Relaxed structures from a DFT study of a Ga vacancy near the interface of SiO2 on the polar faces of Al0.25Ga0.75N

They can include metastable forms and reference structures, such as a clean host or a free molecule. Learned potentials proposed many of the starting structures, and made any amorphous part.

A periodic cell (Al20Ga58H6N75O73Si33, charge +3), relaxed in r2SCAN:
265
Lattice="11.4786 0 0 -0.4415 11.4701 0 0.8757 -0.6175 24.9292" pbc="T T T"
N 2.307 8.815 0.445
N 8.505 7.155 0.476
N 4.635 11.043 0.586
N 9.418 4.137 0.686
N 6.252 4.883 0.745
N 3.298 5.697 0.723
N 0.164 6.428 0.705
N 5.431 7.918 0.673
N 7.798 10.296 0.846
N 1.901 0.393 0.87
N 10.388 1.101 0.926
N 7.236 1.882 0.854
N 4.137 2.675 0.941
N 1.045 3.38 0.853
N 10.764 9.533 0.852
Ga 8.05 5.394 1.241
Ga 10.294 7.689 1.232
Ga 4.101 9.278 1.203
Ga 6.81 0.058 1.334
Ga 3.759 0.827 1.309
Ga 11.167 4.685 1.338
Ga 1.919 7.015 1.264
Ga 7.234 8.486 1.298
Al 1.059 10.043 1.277
Al 0.608 1.637 1.44
Ga 9.031 2.366 1.379
Ga 2.796 3.954 1.43
Al 5.023 6.167 1.359
Al 9.5 10.824 1.433
Ga 5.919 3.147 1.472
N 8.051 5.437 3.239
N 10.274 7.7 3.231
N 4.119 9.215 3.216
N 1.106 9.968 3.208
N 6.792 0.063 3.294
N 3.747 0.847 3.296
N 0.646 1.631 3.31
N 8.996 2.378 3.33
N 11.187 4.681 3.295
N 5.005 6.215 3.255
N 1.971 6.999 3.267
N 7.178 8.456 3.268
N 9.464 10.766 3.316
N 5.928 3.183 3.394
N 2.829 3.978 3.373
Ga 1.964 0.314 3.859
Ga 10.349 1.099 3.904
Ga 7.237 1.847 3.933
Ga 4.149 2.643 3.946
Ga 1.044 3.417 3.933
Ga 9.404 4.182 3.893
Al 6.317 4.972 3.857
Al 3.271 5.741 3.892
Ga 0.163 6.475 3.891
Ga 8.528 7.198 3.92
Al 5.433 7.974 3.855
Al 2.396 8.749 3.871
Ga 10.794 9.469 3.881
Ga 7.68 10.248 3.905
Ga 4.592 11.002 3.906
N 6.292 4.993 5.736
N 1.965 0.334 5.813
N 10.36 1.084 5.842
N 9.444 4.18 5.847
N 3.237 5.755 5.805
N 5.414 8.018 5.778
N 2.42 8.738 5.806
N 7.228 1.821 5.878
N 4.163 2.659 5.938
N 1.01 3.432 5.876
N 0.171 6.452 5.896
N 8.52 7.198 5.933
N 10.781 9.469 5.855
N 7.64 10.293 5.871
N 4.622 11.003 5.887
Ga 3.726 0.828 6.45
Ga 9.024 2.355 6.434
Ga 5.978 3.212 6.4
Ga 2.789 3.969 6.426
Al 11.174 4.676 6.417
Al 1.936 6.989 6.398
Ga 1.078 10.025 6.432
Ga 9.443 10.769 6.429
Al 6.787 0.08 6.474
Ga 0.643 1.606 6.459
Ga 8.034 5.384 6.452
Ga 5.008 6.249 6.484
Ga 7.172 8.495 6.519
Al 4.152 9.257 6.452
Ga 10.278 7.726 6.598
N 6.501 3.534 8.311
N 11.137 4.638 8.31
N 7.69 4.744 8.304
N 1.967 6.964 8.298
N 6.776 0.153 8.387
N 3.699 0.881 8.421
N 0.707 1.559 8.416
N 9.108 2.269 8.357
N 2.776 3.956 8.383
N 6.971 8.627 8.42
N 4.162 9.265 8.381
N 1.121 10.116 8.406
N 9.459 10.754 8.373
N 5.022 6.287 8.524
N 10.37 7.787 8.606
Ga 0.199 6.397 8.861
Ga 2.376 8.753 8.937
Ga 10.392 1.04 8.999
Ga 7.36 1.894 9.037
Al 3.846 2.615 8.986
Ga 0.978 3.377 9.036
Ga 9.408 4.046 9
Ga 10.841 9.606 9.016
Ga 7.694 10.276 9.017
Al 1.989 0.349 9.07
Ga 3.252 5.712 9.059
Ga 4.596 11.055 9.052
Al 5.38 8.041 9.191
Al 6.203 5.105 9.318
N 4.13 2.747 10.744
N 0.179 6.437 10.809
Ga 10.219 7.709 10.807
N 10.328 1.088 10.901
N 9.419 4.101 10.904
N 2.349 8.682 10.873
N 7.706 10.291 10.936
N 2.022 0.392 11.014
N 7.283 1.933 10.981
N 0.989 3.303 10.984
N 3.185 5.73 11.05
N 4.551 11.035 11.037
N 10.828 9.559 11.091
N 6.279 4.961 11.188
N 5.313 8.088 11.18
Al 1.857 6.963 11.25
Ga 6.811 0.128 11.539
Ga 11.181 4.66 11.517
Ga 3.836 1.014 11.579
Al 0.571 1.52 11.596
Al 9.056 2.352 11.584
Ga 5.841 3.074 11.603
N 8.551 7.236 11.608
Ga 1.182 10.053 11.637
Ga 9.44 10.814 11.612
Ga 2.741 3.904 11.664
Ga 8.129 5.307 11.743
Ga 7.129 8.616 11.744
Al 3.919 9.361 11.69
Ga 4.927 6.249 11.898
H 8.8 7.341 12.605
O 5.022 1.97 13.009
O 2.632 9.802 13.105
O 11.758 0.89 13.201
H 2.825 3.702 13.168
O 11.334 5.215 13.224
O 6.998 0.056 13.309
O 9.409 2.152 13.259
O 8.656 4.969 13.424
O 7.44 8.992 13.506
O 4.973 6.033 13.692
O 9.1 11.044 13.765
Si 10.35 1.074 13.997
Si 7.482 10.486 14.097
Si 10.056 5.207 14.201
O 3.23 7.718 14.54
Si 5.173 2.29 14.641
O 6.364 3.413 14.716
Si 2.984 9.304 14.683
O 4.398 10.047 14.857
Si 4.078 6.39 14.996
O 9.948 6.639 14.993
O 3.71 2.772 15.105
O 2.929 5.264 15.248
O 10.255 4.079 15.308
O 10.65 1.477 15.52
O 5.538 1.029 15.556
O 6.881 10.551 15.602
O 1.178 3.212 15.743
O 7.686 5.654 15.806
O 1.895 9.572 15.831
Si 2.689 3.775 15.855
Si 5.314 10.933 15.867
Si 7.09 4.124 16.009
Si 11.095 2.956 16.08
Si 8.879 6.734 16.211
O 4.955 6.652 16.362
O 8.612 8.332 16.469
O 10.925 9.661 16.623
O 8.135 3.088 16.679
O 5.884 4.328 17.073
Si 0.962 9.405 17.174
Si 9.471 9.429 17.328
O 4.766 10.563 17.328
O 3.035 3.807 17.405
O 10.601 3.046 17.621
O 9.435 6.206 17.64
O 8.64 10.799 17.592
Si 5.558 5.808 17.658
O 1.078 7.938 17.895
Si 9.021 3 18.055
O 1.419 10.538 18.256
O 6.91 6.335 18.427
O 8.772 1.629 18.844
Si 3.137 4.63 18.774
O 4.402 5.647 18.765
O 9.855 8.933 18.826
Si 5.324 -0.447 18.88
Si 8.442 0.061 18.916
Si 8.419 5.826 18.858
O 8.542 4.216 19.023
O 1.824 5.554 18.963
O 6.868 -0.105 19.077
O 4.468 0.919 19.102
Si 1.376 7.078 19.265
Si 1.653 -0.366 19.778
O 3.369 3.449 19.84
O 4.423 9.766 19.812
O 2.069 1.186 19.964
O 2.596 7.824 20.019
Si 3.547 1.863 20.064
O 8.901 6.53 20.223
Si 9.913 9.861 20.169
O 8.621 10.813 20.234
O 11.157 10.882 20.195
O 11.567 6.92 20.254
Si 3.242 9.122 20.721
O 2.114 10.278 20.839
Si 10.168 7.147 21.021
O 9.993 8.734 21.309
O 4.293 1.862 21.502
O 5.895 -0.22 22.064
O 3.641 8.686 22.252
O 10.096 6.454 22.525
Si 5.23 1.153 22.566
O 6.135 8.618 23.14
O 5.357 4.146 23.235
O 1.569 7.285 23.232
O 6.416 1.968 23.339
O 11.498 4.253 23.278
O 10.202 1.885 23.403
O 8.813 4.098 23.373
O 2.756 4.66 23.352
O 7.403 6.213 23.39
O 1.573 0.874 23.517
O 4.704 6.562 23.517
Si 2.693 8.368 23.545
Ga 6.029 10.35 23.53
O 8.213 -0.58 23.582
O 8.707 8.302 23.572
O 10.353 10.315 23.622
O 4.166 0.562 23.708
Ga 7.057 3.775 23.718
Ga 1.197 5.552 23.665
Si 8.968 6.718 23.654
O 1.969 9.833 23.698
Si 10.233 3.437 23.793
Si 6.162 7.216 23.821
Ga 11.302 0.56 23.857
Si 4.2 5.047 23.853
Si 2.727 -0.089 24.035
Si 8.877 9.828 23.997
H 8.093 1.228 24.757
H 1.95 2.761 24.756
H 11.585 9.006 24.759
H 5.091 2.104 24.856

A periodic cell (Al20Ga58H6N75O73Si33, charge +3), relaxed in r2SCAN:
265
Lattice="11.4786 0 0 -0.4415 11.4701 0 0.8757 -0.6175 24.9292" pbc="T T T"
N 2.3 8.839 0.449
N 8.505 7.179 0.485
N 4.635 11.067 0.579
N 9.411 4.167 0.697
N 6.254 4.905 0.741
N 3.296 5.72 0.722
N 0.165 6.452 0.717
N 5.429 7.937 0.677
N 7.798 10.326 0.848
N 1.89 0.413 0.873
N 10.379 1.13 0.936
N 7.233 1.915 0.859
N 4.137 2.7 0.935
N 1.035 3.401 0.857
N 10.76 9.56 0.868
Ga 10.295 7.712 1.244
Ga 4.098 9.304 1.195
Ga 6.807 0.092 1.33
Ga 3.754 0.851 1.295
Ga 11.163 4.71 1.35
Ga 8.043 5.422 1.258
Ga 1.921 7.037 1.273
Ga 7.234 8.515 1.293
Al 1.057 10.064 1.292
Al 0.602 1.66 1.45
Ga 9.024 2.4 1.394
Ga 2.789 3.975 1.422
Al 5.024 6.178 1.361
Al 9.497 10.854 1.446
Ga 5.915 3.179 1.482
N 10.275 7.727 3.244
N 4.117 9.239 3.206
N 1.107 9.985 3.226
N 6.789 0.107 3.286
N 3.736 0.865 3.275
N 0.633 1.65 3.321
N 8.99 2.419 3.349
N 11.183 4.707 3.308
N 8.044 5.473 3.26
N 5.01 6.214 3.256
N 1.978 7.021 3.283
N 7.174 8.491 3.256
N 9.461 10.8 3.33
N 5.918 3.218 3.401
N 2.817 3.997 3.358
Al 5.428 7.981 3.808
Ga 1.962 0.339 3.862
Ga 10.335 1.137 3.924
Ga 7.222 1.892 3.948
Ga 4.134 2.66 3.935
Ga 1.043 3.439 3.938
Ga 9.399 4.229 3.915
Al 6.325 4.988 3.911
Al 3.274 5.745 3.894
Ga 0.164 6.501 3.901
Ga 8.522 7.243 3.925
Al 2.406 8.771 3.877
Ga 10.788 9.498 3.89
Ga 7.666 10.289 3.891
Ga 4.59 11.038 3.885
N 5.406 7.992 5.704
N 1.956 0.348 5.818
N 6.329 4.985 5.815
N 3.246 5.742 5.806
N 2.455 8.756 5.843
N 10.329 1.124 5.872
N 7.214 1.873 5.89
N 4.13 2.651 5.885
N 1.009 3.438 5.877
N 9.451 4.237 5.87
N 0.183 6.478 5.911
N 8.508 7.289 5.939
N 10.781 9.503 5.869
N 7.62 10.333 5.859
N 4.629 11.031 5.862
Ga 8.995 2.425 6.446
Ga 2.792 3.949 6.449
Al 11.199 4.691 6.431
Al 1.963 6.985 6.384
Ga 7.101 8.546 6.436
Al 4.228 9.268 6.376
Ga 1.088 10.042 6.417
Ga 9.422 10.793 6.421
Al 6.782 0.135 6.471
Ga 3.721 0.841 6.46
Ga 0.631 1.619 6.468
Ga 5.909 3.199 6.482
Ga 8.076 5.48 6.541
Ga 5.013 6.242 6.491
Ga 10.285 7.753 6.603
N 11.213 4.621 8.323
N 2.028 6.923 8.289
N 6.454 8.874 8.31
N 4.77 9.275 8.274
N 6.799 0.24 8.376
N 3.71 0.855 8.431
N 0.666 1.532 8.425
N 9.015 2.389 8.378
N 5.859 3.216 8.445
N 2.81 3.88 8.4
N 7.992 5.242 8.43
N 1.139 10.119 8.403
N 9.391 10.76 8.373
N 5.057 6.184 8.529
N 10.425 7.801 8.61
Al 4.127 2.648 8.946
Ga 0.22 6.377 8.859
Ga 10.319 1.096 8.986
Ga 7.239 1.976 9.042
Ga 1.043 3.341 9.045
Ga 9.446 4.184 9.019
Ga 2.137 8.653 8.993
Ga 10.802 9.644 9.021
Ga 7.586 10.363 9.006
Ga 4.658 11.11 9.048
Al 2.011 0.373 9.074
Ga 3.291 5.611 9.072
Al 6.313 4.907 9.162
Al 5.361 7.817 9.346
N 4.09 2.693 10.785
N 0.201 6.416 10.81
Ga 10.229 7.681 10.776
N 10.305 1.063 10.888
N 9.447 4.072 10.93
N 2.364 8.64 10.859
N 7.684 10.243 10.919
N 2.011 0.354 11.015
N 7.274 1.911 10.998
N 0.987 3.262 10.998
N 4.551 10.995 11.03
N 6.303 4.896 11.123
N 3.201 5.677 11.062
N 10.827 9.54 11.082
N 5.313 8.016 11.241
Al 1.879 6.899 11.293
Ga 11.202 4.628 11.53
Ga 6.805 0.113 11.551
Ga 3.821 0.979 11.57
Al 0.556 1.485 11.583
Al 9.045 2.332 11.581
Ga 5.815 3.037 11.611
N 8.563 7.208 11.591
Ga 1.176 10.04 11.648
Ga 9.423 10.789 11.591
Ga 2.745 3.831 11.674
Ga 8.125 5.273 11.713
Al 3.931 9.329 11.693
Ga 7.14 8.575 11.766
Ga 4.96 6.133 11.897
H 8.825 7.301 12.585
O 5.037 1.915 13.034
O 2.626 9.742 13.088
O 11.739 0.828 13.18
H 2.778 3.724 13.195
O 11.356 5.215 13.227
O 6.987 -0.007 13.315
O 9.406 2.117 13.256
O 8.669 4.965 13.408
O 7.454 8.944 13.521
O 5.005 5.948 13.695
O 9.088 11.008 13.771
Si 10.342 1.036 13.991
Si 7.481 10.44 14.111
Si 10.073 5.193 14.195
O 3.285 7.681 14.502
Si 5.186 2.257 14.652
O 6.378 3.38 14.726
Si 2.994 9.258 14.674
O 4.383 10.043 14.847
Si 4.109 6.344 14.986
O 9.954 6.62 14.992
O 3.724 2.748 15.117
O 2.939 5.244 15.248
O 10.257 4.054 15.294
O 10.66 1.451 15.508
O 5.554 1.006 15.583
O 6.87 10.502 15.611
O 1.184 3.19 15.726
O 7.698 5.623 15.803
O 1.897 9.501 15.816
Si 2.694 3.752 15.851
Si 5.307 10.905 15.874
Si 7.102 4.093 16.013
Si 11.102 2.934 16.066
Si 8.885 6.71 16.209
O 4.979 6.622 16.353
O 8.612 8.307 16.464
O 10.932 9.625 16.614
O 8.149 3.061 16.683
O 5.899 4.3 17.082
Si 0.967 9.369 17.167
Si 9.476 9.403 17.32
O 4.747 10.525 17.329
O 3.026 3.792 17.404
O 10.617 3.023 17.61
O 9.446 6.188 17.638
O 8.656 10.781 17.578
Si 5.573 5.783 17.657
O 1.082 7.913 17.906
Si 9.04 2.979 18.055
O 1.43 10.517 18.23
O 6.924 6.309 18.429
O 8.79 1.607 18.843
Si 3.143 4.616 18.771
O 4.408 5.633 18.756
O 9.853 8.907 18.819
Si 5.327 -0.467 18.876
Si 8.45 0.041 18.901
Si 8.435 5.805 18.86
O 6.875 -0.125 19.042
O 8.565 4.196 19.023
O 1.831 5.536 18.976
O 4.481 0.903 19.102
Si 1.387 7.06 19.279
Si 1.655 -0.381 19.75
O 3.381 3.433 19.831
O 4.433 9.755 19.823
O 2.072 1.17 19.933
O 2.61 7.807 20.027
Si 3.549 1.847 20.053
O 8.915 6.513 20.224
Si 9.915 9.845 20.155
O 8.617 10.789 20.222
O 11.156 10.871 20.157
O 11.579 6.906 20.268
Si 3.244 9.115 20.725
O 2.108 10.264 20.819
Si 10.177 7.139 21.026
O 10.004 8.729 21.304
O 4.275 1.852 21.501
O 5.897 -0.204 22.065
O 3.635 8.698 22.261
O 10.098 6.463 22.536
Si 5.223 1.163 22.568
O 6.142 8.637 23.142
O 5.356 4.171 23.233
O 1.556 7.307 23.242
O 6.404 1.988 23.336
O 11.499 4.27 23.291
O 10.194 1.91 23.417
O 8.811 4.118 23.372
O 2.755 4.686 23.351
O 7.407 6.238 23.395
O 1.568 0.9 23.521
O 4.706 6.584 23.517
Ga 6.034 10.369 23.53
O 8.218 -0.558 23.58
O 8.719 8.326 23.577
Si 2.68 8.39 23.552
O 10.359 10.341 23.626
O 4.162 0.572 23.714
Ga 7.056 3.794 23.718
Ga 1.196 5.572 23.677
Si 8.971 6.74 23.663
O 1.957 9.856 23.693
Si 10.228 3.462 23.803
Si 6.163 7.236 23.825
Ga 11.298 0.588 23.865
Si 4.199 5.07 23.854
Si 2.717 -0.07 24.038
Si 8.882 9.854 24
H 8.097 1.273 24.762
H 1.931 2.779 24.759
H 11.584 9.033 24.774
H 5.102 2.133 24.851

A periodic cell (Al20Ga58H6N75O73Si33, net moment 1 μB), relaxed in r2SCAN:
265
Lattice="11.4786 0 0 -0.4415 11.4701 0 0.8757 -0.6175 24.9292" pbc="T T T"
N 2.299 8.832 0.442
N 8.496 7.17 0.484
N 4.626 11.056 0.581
N 9.406 4.149 0.679
N 6.244 4.887 0.743
N 3.296 5.71 0.718
N 0.163 6.44 0.701
N 5.423 7.926 0.682
N 1.038 3.387 0.844
N 10.758 9.559 0.838
N 7.788 10.319 0.835
N 1.882 0.409 0.862
N 10.379 1.128 0.922
N 7.229 1.898 0.861
N 4.136 2.69 0.95
Ga 8.034 5.4 1.249
Ga 10.296 7.707 1.228
Ga 4.095 9.294 1.213
Ga 6.795 0.079 1.344
Ga 3.747 0.842 1.307
Ga 11.158 4.693 1.334
Ga 1.922 7.026 1.267
Ga 7.223 8.51 1.301
Al 1.055 10.06 1.281
Ga 9.017 2.385 1.401
Ga 2.789 3.968 1.427
Al 5.021 6.167 1.371
Al 9.49 10.85 1.429
Al 0.597 1.651 1.455
Ga 5.914 3.163 1.496
N 8.041 5.447 3.239
N 10.28 7.72 3.205
N 4.109 9.225 3.217
N 1.108 9.981 3.196
N 6.779 0.088 3.296
N 3.732 0.851 3.282
N 0.633 1.642 3.318
N 8.98 2.401 3.345
N 11.178 4.687 3.277
N 5.01 6.216 3.271
N 1.978 7.012 3.252
N 7.165 8.484 3.252
N 9.451 10.796 3.299
N 5.915 3.203 3.409
N 2.814 3.995 3.36
Ga 1.955 0.325 3.877
Ga 10.332 1.121 3.928
Ga 4.128 2.651 3.943
Ga 1.036 3.434 3.945
Ga 9.402 4.206 3.916
Al 6.323 4.975 3.912
Al 3.266 5.748 3.908
Ga 0.168 6.48 3.876
Ga 8.524 7.223 3.885
Al 5.426 7.986 3.855
Al 2.385 8.758 3.883
Ga 10.787 9.5 3.86
Ga 7.67 10.277 3.904
Ga 4.579 11.018 3.916
Ga 7.217 1.872 3.966
N 1.948 0.34 5.822
N 6.33 4.976 5.807
N 3.24 5.757 5.813
N 0.195 6.447 5.839
N 8.533 7.25 5.846
N 5.417 8.024 5.766
N 2.409 8.737 5.813
N 10.781 9.52 5.798
N 10.329 1.115 5.863
N 7.201 1.841 5.905
N 4.124 2.648 5.884
N 1.004 3.444 5.877
N 9.456 4.215 5.862
N 7.635 10.316 5.86
N 4.61 11.006 5.886
Al 1.927 6.981 6.43
Ga 9.444 10.78 6.444
Al 6.777 0.087 6.483
Ga 3.708 0.838 6.477
Ga 0.627 1.623 6.471
Ga 8.993 2.401 6.454
Ga 5.907 3.19 6.484
Ga 2.789 3.958 6.452
Al 11.195 4.703 6.451
Ga 8.096 5.475 6.485
Ga 5.019 6.249 6.498
Ga 10.316 7.751 6.499
Ga 7.19 8.507 6.455
Al 4.147 9.252 6.45
Ga 1.056 10.031 6.46
N 11.204 4.667 8.34
N 1.952 6.95 8.336
N 6.773 0.116 8.386
N 3.687 0.884 8.436
N 0.666 1.581 8.418
N 8.996 2.375 8.378
N 5.868 3.22 8.445
N 2.823 3.912 8.391
N 7.982 5.21 8.395
N 10.382 7.803 8.377
N 6.955 8.645 8.384
N 4.18 9.232 8.372
N 1.084 10.113 8.425
N 9.456 10.773 8.386
N 5.066 6.241 8.507
Al 4.121 2.667 8.942
Ga 0.089 6.483 8.946
Ga 2.367 8.759 8.913
Al 1.971 0.371 9.048
Ga 10.334 1.096 8.976
Ga 7.223 1.917 9.026
Ga 1.045 3.393 9.037
Ga 9.466 4.151 9.029
Ga 3.273 5.677 9.029
Ga 7.697 10.307 9.018
Ga 4.573 11.042 9.031
Ga 10.777 9.503 9.065
Al 6.28 4.94 9.166
Al 5.375 7.985 9.191
N 4.095 2.724 10.781
N 10.314 1.113 10.885
N 9.45 4.096 10.935
N 0.175 6.48 10.879
N 2.371 8.69 10.855
N 7.707 10.287 10.935
N 2.004 0.393 11.003
N 7.268 1.919 10.98
N 1.003 3.307 10.988
N 3.22 5.716 11.022
N 4.547 11.022 11.026
N 6.313 4.925 11.111
N 10.844 9.58 11.084
Al 1.895 6.952 11.169
N 5.342 8.073 11.166
N 8.562 7.234 11.37
Ga 6.804 0.119 11.531
Ga 3.811 0.999 11.514
Ga 11.213 4.673 11.527
Ga 9.453 10.825 11.544
Al 0.563 1.538 11.57
Al 9.037 2.361 11.566
Ga 5.823 3.07 11.589
Ga 1.188 10.055 11.573
Ga 2.758 3.889 11.658
Ga 8.159 5.351 11.678
Ga 7.195 8.569 11.723
Al 3.942 9.342 11.671
Ga 4.976 6.206 11.825
Ga 10.407 7.751 11.755
O 5.065 1.973 13.039
O 2.686 9.759 13.112
O 11.73 0.945 13.189
H 2.807 3.789 13.178
O 6.97 -0.011 13.306
O 9.335 2.133 13.259
O 11.359 5.123 13.272
H 10.655 7.875 13.274
O 8.655 5.154 13.406
O 7.474 8.946 13.496
O 4.989 6.024 13.649
O 9.098 11.036 13.764
Si 10.315 1.077 13.972
Si 7.501 10.445 14.068
Si 10.057 5.206 14.201
Si 5.194 2.275 14.649
O 3.275 7.7 14.611
Si 3.014 9.284 14.683
O 6.374 3.411 14.775
O 4.411 10.041 14.909
Si 4.133 6.361 14.974
O 3.72 2.727 15.139
O 10.051 6.554 15.141
O 10.154 4.005 15.268
O 2.983 5.24 15.258
O 10.639 1.454 15.509
O 5.584 1.024 15.58
O 6.922 10.518 15.589
O 1.152 3.239 15.707
Si 2.686 3.754 15.834
O 1.901 9.554 15.825
O 7.73 5.596 15.897
Si 5.365 10.926 15.871
Si 11.069 2.946 16.039
Si 7.11 4.076 16.07
O 5.031 6.596 16.344
Si 8.929 6.675 16.281
O 8.634 8.275 16.52
O 10.929 9.653 16.644
O 8.126 3.014 16.747
O 5.91 4.276 17.147
Si 0.976 9.394 17.166
O 2.991 3.778 17.399
Si 9.48 9.396 17.352
O 4.861 10.563 17.353
O 10.617 3.044 17.603
O 8.632 10.755 17.632
Si 5.579 5.774 17.67
O 9.46 6.18 17.732
O 1.079 7.932 17.907
Si 9.055 2.967 18.088
O 1.441 10.535 18.243
O 6.913 6.29 18.489
O 4.382 5.644 18.738
Si 3.13 4.61 18.756
O 9.883 8.91 18.849
Si 5.364 -0.462 18.908
O 8.854 1.592 18.891
Si 8.424 5.788 18.92
Si 8.471 0.035 18.963
O 1.82 5.535 18.965
O 4.49 0.894 19.116
O 8.57 4.175 19.07
O 6.898 -0.093 19.157
Si 1.379 7.061 19.271
Si 1.687 -0.372 19.768
O 3.391 3.436 19.823
O 4.444 9.724 19.792
O 2.104 1.177 19.971
O 2.601 7.806 20.018
Si 3.587 1.856 20.083
Si 9.957 9.841 20.188
O 11.188 10.877 20.18
O 8.899 6.509 20.28
O 11.571 6.882 20.261
O 8.656 10.778 20.272
Si 3.266 9.101 20.722
O 2.141 10.261 20.82
Si 10.187 7.124 21.053
O 10.056 8.718 21.325
O 4.348 1.892 21.503
O 5.795 -0.264 22.075
O 3.649 8.654 22.242
Si 5.258 1.152 22.59
O 10.105 6.45 22.556
O 5.352 4.169 23.234
O 1.555 7.31 23.236
O 6.156 8.629 23.15
O 11.486 4.273 23.276
O 2.758 4.697 23.336
O 6.459 1.925 23.365
O 10.208 1.909 23.372
O 8.786 4.096 23.375
O 7.404 6.247 23.392
O 1.559 0.875 23.487
O 4.688 6.597 23.533
Si 2.701 8.375 23.549
Ga 6.024 10.367 23.518
O 8.21 -0.569 23.557
O 8.742 8.323 23.562
O 10.346 10.345 23.608
O 4.141 0.645 23.732
Ga 7.025 3.708 23.724
Ga 1.195 5.568 23.676
Si 8.961 6.737 23.673
O 2.008 9.86 23.667
Si 10.215 3.454 23.79
Si 4.208 5.066 23.845
Si 6.155 7.229 23.833
Ga 11.292 0.588 23.871
Si 2.725 -0.06 24.03
Si 8.873 9.852 23.991
H 1.946 2.758 24.747
H 11.582 9.033 24.745
H 8.066 1.253 24.764
H 5.101 2.117 24.866
